DFT results

At the transition-state theory on rev-vdW-DF2//r²SCAN+rVV10 level, the reaction CoCp(CO)2 → CoCp(CO)2* (between the inhibitors; CoCp(CO)2 = dicarbonyl(cyclopentadienyl)cobalt) at a full inhibitor layer of (dimethylamino)trimethylsilane (bound by SiMe3(NMe2) → SiC5H14N* + ½ H2; 1.9 per nm²) on Ru (0001), bare (surface cell area 1.57 nm², p = 10 Pa) (remark: not checked against measurements; from a constrained structure, not a true saddle; its electronic state is in doubt; other bonds change too; the inhibitors move aside, over an unknown barrier; the top may be a constrained point on the way into the layer; with estimated vibrations) shows a log10 of the net rate per site in s⁻¹, ignoring competing reactions (150 °C) of -9.9, a log10 of the net rate per site in s⁻¹, ignoring competing reactions (250 °C) of -8.3 and a log10 of the net rate per site in s⁻¹, ignoring competing reactions (350 °C) of -7.1. According to RPBE, Ti_5 cluster adsorbed on Al(111) (before reaction with the surface) (remark: the same calculation in r2SCAN+rVV10 missed its lab check; a larger cell may hold a lower, longer shape; rests on an intact structure that is metastable against reacting with the surface) has an energy of the heaped or upright form less the flat-lying form of 0.46 eV. According to hybrid DFT (HSE06), a P interstitial defect (P(i)) in 4H-SiC (4H polytype, charge state +1) (remark: from a small supercell, whose images affect the defect strongly) has a distance from P to C (the nearest C) of 1.75 Å, a stretching force constant between P and C (the nearest C) of 19.3 eV/Å², a distance from P to C (the 2nd nearest C) of 1.81 Å, a stretching force constant between P and C (the 2nd nearest C) of 14.3 eV/Å², a distance from P to Si (the nearest Si) of 2.01 Å and a stretching force constant between P and Si (the nearest Si) of 27.5 eV/Å². At the PBEsol on HSE06 geometries level, a B–Ga defect pair (B(Si)–Ga(Si)) in diamond cubic Si (charge -1, spin 1/2, about C3v symmetry, nucleus: Si with 4 Si at 2.36 Å, 6.47 Å from the atom with the most spin, mean of 3 alike) (remark: probably depends on the cell's size; the isotropic part lacks core polarization) shows an isotropic ²⁹Si hyperfine coupling a of -2.01 MHz and an axial ²⁹Si hyperfine coupling b (A∥ = a + 2b) of -1.68 MHz.